DFT results

When the reaction Ta(NMe2)5 → Ta(NMe2)4* + NMe2* (Ta(NMe2)5 = pentakis(dimethylamido)tantalum) at a full inhibitor layer of aniline (bound by aniline → C6H6N* + ½ H2; 1.9 per nm²) on bare Ru(0001) (1.57 nm² cell, gas at 10 Pa) is calculated with transition-state theory on optB88-vdW//r²SCAN+rVV10 (remark: not checked against measurements; with estimated vibrations), the log10 of the rate constant of the reaction from the adsorbed state in s⁻¹ (250 °C) is -9.6.
We ran HSE06 ΔSCF on r²SCAN+rVV10 geometries on an N atom (in C6H21HfN3O4Ta; bonded to 2 C and Hf; one of 3 alike) of the adsorbed product of the step Ta-O-H* + Hf(NMe2)4 → Ta-O-Hf(NMe2)3* + HNMe2 (earlier: TaCl5 binds at O-H and loses Cl as HCl, then H2O replaces the grafted group's Cl with OH, releasing HCl (four times)) on hydroxylated α-cristobalite SiO2(101) (single silanols, 4.9 OH/nm²) (surface concentration Γ = 0.61 nm⁻²) (remark: its lab check passed, but had no case like this; the product may have lower forms) and found that its core-level N 1s binding energy (from the vacuum level of the adsorbate-free surface, calibrated to one measured line) is 403.15 eV.
We ran HSE06 on an iridium-for-gallium substitution (IrGa) in ZnInGaO4 (space group No. 160) (remark: spin-orbit coupling matters here, and is left out; less sure for a partly filled d or f shell; a charge may not be stable; the carriers may be the host's own; the host's gap may be too narrow) and found that its transition level above valence band (+3/+2) is 0.03 eV and its transition level below conduction band (+3/+2) is 3.01 eV.
When F on O's site in amorphous In-Ga-Zn oxide (In:Ga:Zn = 1:1:4) (at an O site originally bonded to Ga at 1.86 Å, Zn at 2.06 Å, In at 2.09 Å) is calculated with DD-PBE0 (remark: a learned potential made the glass; not checked against measurements; one site in one model; may include the glass's own relaxation; includes a lasting rearrangement of the glass), the transition level below conduction band (+1/-1) is -0.63 eV.
When one impact of a neutral 50 eV Ar atom on bare Si(100), with buckled dimers (p(2×2)) (incident at 75° from the normal, on a line that passes 0.90 Å from Si at the top and 1.96 Å from Si 0.7 Å below the top, slab at 0 K, depths below the host's highest atom, negative above it) is calculated with r²SCAN molecular dynamics (remark: one trajectory, not a mean), the kinetic energy of the projectile (at 0.8 fs) is 50.00 eV, the kinetic energy of the projectile (at 5 fs) is 49.94 eV, the kinetic energy of the projectile (at 9.2 fs) is 49.77 eV, the kinetic energy of the projectile (at 13.4 fs) is 49.54 eV, the kinetic energy of the projectile (at 17.6 fs) is 49.43 eV and the kinetic energy of the projectile (at 21.8 fs) is 49.56 eV.
We ran ωB97M-V//ωB97X-D3(BJ) on the dissociation of CClI3⁻ into CClI2⁻ and I in the gas phase (remark: not checked against measurements) and found that its dissociation energy at 0 K is 1.16 eV.
When a vacancy of Hf next to interstitial H in monoclinic HfO2 (space group P21/c) (charge -1, atom: O with 1 O at 1.48 Å and 2 Hf at 2.14 to 2.15 Å, 2.1 Å from the defect) is calculated with r²SCAN ΔSCF (remark: such values missed their lab check), the core-level O 1s binding-energy shift (relative to the same site in the perfect crystal) is 1.93 eV, the core-level O 1s binding-energy shift (relative to the mean over O's sites in the perfect crystal) is 1.68 eV, the initial-state part of the O 1s shift (relative to the same site in the perfect crystal) is 1.84 eV and the final-state (screening) part of the O 1s shift (relative to the same site in the perfect crystal) is 0.09 eV.
When a surface Al atom (bonded to 3 O, and to C of the adsorbate; 0.5 Å above the adsorbate-free surface's top heavy atom; one of 2 alike) beside intact adsorbed MgCp2 on bare (0001) surface of α-Al2O3 (surface concentration Γ = 0.73 nm⁻²) is calculated with PBEsol ΔSCF on r²SCAN+rVV10 geometries (remark: its lab check passed, but had no case like this; partly dissociated, with a bond stretched by over 18%; its calibration, in a metal, may not carry over), the core-level Al 2p3/2 binding energy (from the vacuum level of the adsorbate-free surface, calibrated to one measured line) is 78.00 eV.
We ran r2SCAN on Si substituting for Cu at the coincidence interface of Al-terminated θ-CuAl2(001) with O-terminated α-quartz SiO2(0001) (1.08 nm² of interface per solute atom, surface cell ratio 3:5, relative rotation 15°, residual SiO2 strain 3.5% / -0.4%) (remark: this method missed its lab check; an idealized interface, with no sites tried inside the SiO2; the partner has distorted; the conductor would break within itself first; the fracture surfaces are metastable; the bare oxygen-rich face may have a lower form) and found that its Rice-Wang change in the work of separation per solute atom (negative if embrittling) (solute on the CuAl2 fracture surface) is 0.12 eV and its change in the work of separation per area (solute on the CuAl2 fracture surface) is 0.02 J/m².